First-principles data

Within r2SCAN+rVV10, Be3TiN3 (P-6m2) is found to have a density of 3.67 g/cm³, an energy above competing phases of 89 meV/atom, a cohesive energy of 5.81 eV/atom and a states at Fermi level of 0.08 per eV per atom.
LiMg3 (Fm-3m) was studied in DFT-PBEsol, where its logarithmic mean energy of the phonons that couple equals 19.2 meV and its product of λ and the phonons' mean square energy equals 146 meV².
SbOCl (C2/m) was studied in DD-RSH-CAM with spin-orbit coupling, where its calculated band gap equals 4.36 eV.
Within an independent-particle absorption spectrum (r2SCAN+rVV10, shifted to HSE06's gap), RbCuCdI6 (P2) is found to have a birefringence at 589 nm of 0.789 and a calculated height of the onset of absorption above the band gap of 0.05 eV.
Within r2SCAN+rVV10, HgTe2O5 (P21) (remark: without LO-TO splitting) is found to have a highest zone-center phonon of 760 cm⁻¹.
BaBi2Sb (P4/mmm) was studied in DFT-r2SCAN, where its formation energy equals -0.51 eV per atom.
Within DFT-r2SCAN, ZrSb (Cmcm) is found to have a density of 7.44 g/cm³, an energy above competing phases of -47 meV/atom, a cohesive energy of 4.93 eV/atom and a states at Fermi level of 0.63 per eV per atom.
Within G0W0 from r2SCAN, trigonal K2GeF6 (start: r²SCAN) is found to have a least direct gap by G0W0 from r2SCAN of 11.54 eV and an excess of the least direct gap over the band gap by G0W0 from r2SCAN of 0.02 eV.
Within r2SCAN+rVV10, Na2TeCl6 (P-31m) is found to have a density of 2.78 g/cm³ and a cohesive energy of 2.77 eV/atom.
Zr2I3Br (Pmn21) was studied in r2SCAN+rVV10, where its electron effective mass equals 1.12 electron masses.
Within DFT-r2SCAN, Li4FeAs2 (Pma2) is found to have a density of 3.58 g/cm³, an energy above competing phases of 64 meV/atom and a cohesive energy of 3.00 eV/atom.
alpha-LiNH2 (I-4) was studied in DFT-r2SCAN, where its formation energy equals -0.56 eV per atom. Experiment gives it a formation enthalpy of -179.6 kJ/mol.
CaPt3Si2 (P6/mmm) was studied in DFT-r2SCAN, where its formation energy equals -0.90 eV per atom.
Within r2SCAN+rVV10, Zn2(NH2)F3 (P2221) is found to have a volume of 11.0 Å³ per atom.
Mg2RuH6 (P-3) was studied in DFT-HSE06, where its calculated least direct gap equals 4.12 eV.
SnMoO4 (Cc) was studied in DFT-r2SCAN, where its volume equals 13.9 Å³ per atom.
TaO2Br (Cmcm) was studied in r2SCAN+rVV10, where its density equals 7.11 g/cm³ and its cohesive energy equals 6.41 eV/atom.
ThCr2Si2-type SrCo2Si2 was studied in DFT-PBEsol, where its phonon-limited resistivity at 300 K along the best direction equals 13.70 μΩ cm, its ratio of the highest to the lowest resistivity by direction equals 1.57, its phonon-limited resistivity at 77 K by Ziman's formula equals 2.59 μΩ cm, its rise of the phonon-limited resistivity with temperature at 300 K equals 0.378 % per K, its Drude lifetime of the electrons at 300 K equals 19.7 fs and its plasma energy in PBEsol equals 3.71 eV.
Within DFT-HSE06, GaO (Cmc21) is found to have a calculated least direct gap of 2.96 eV.
Within vdW-DF-cx, BaHgSe2 (Cmc21) is found to have a magnetic moment of 0.00 μB per atom.
Within phonons alone in r2SCAN, at 300 K, Ni3BeH (P4/mmm) is found to have a mean free path of electrons at 300 K in r2SCAN of 15.3 nm.
Within a calculation of effective masses (r2SCAN on HSE06's structure, without spin-orbit coupling), LiGaSeS (Cc) is found to have a mean hole mass of 0.88 mₑ, a density-of-states mass of the electrons of 0.33 mₑ, an electron mass in the lightest direction of 0.33 mₑ, an electron mass in the heaviest direction of 0.37 mₑ, an electrons' distance to the next band at their edge of 0.54 eV and a density-of-states mass of the holes of 1.06 mₑ.
CsYP2O7 (P21/c) was studied in DFT-r2SCAN, where its density equals 3.55 g/cm³, its energy above competing phases equals -8 meV/atom and its cohesive energy equals 5.78 eV/atom.
Within r2SCAN+rVV10, antiperovskite La3SnC is found to have a magnetic moment of 0.00 μB per atom.